Within MS-B86bl, Al<sub>5</sub>NAs<sub>2</sub>Sb<sub>2</sub> (Cm, monoclinic) (at 2 GPa) is found to have a reflectance (589 nm) of 29.45 %, a refractive index at 589 nm of 3.348, an imaginary refractive index (589 nm) of 0.279, a refractive index at 193 nm of 1.349 and an imaginary refractive index (193 nm) of 2.509.
PbNbO<sub>3</sub> (Pm-3m, cubic) was studied in r²SCAN+rVV10, where its reflectance (589 nm) equals 39.95 %, its refractive index at 589 nm equals 0.415, its imaginary refractive index (589 nm) equals 0.873, its refractive index at 193 nm equals 2.069 and its imaginary refractive index (193 nm) equals 1.374.
Sr<sub>3</sub>TiFe<sub>2</sub>O<sub>9</sub> (P4/mmm, tetragonal) was studied in rSCAN, where its reflectance (589 nm) equals 35.38 %, its refractive index at 589 nm equals 2.774, its imaginary refractive index (589 nm) equals 1.712, its refractive index at 193 nm equals 1.398 and its imaginary refractive index (193 nm) equals 0.788.
Within DFT (PBEsol), InSc<sub>2</sub>CSn (P4/mmm, tetragonal) (lattice parameters set to AgSc<sub>2</sub>CSn values) is found to have a reflectance (589 nm) of 51.45 %, a refractive index at 589 nm of 3.209, an imaginary refractive index (589 nm) of 2.953, a refractive index at 193 nm of 1.106 and an imaginary refractive index (193 nm) of 1.922.